Simulation summary

Calculations on TaNiP [Pnma] with DFT (r2SCAN) yield a formation energy per atom of -0.8 eV atom⁻¹.